First-principles data

Calculations on NbHfC₂ [P4/mmm, tetragonal] with PET-OMat-S (machine-learned potential) yield a bulk modulus of 258 GPa.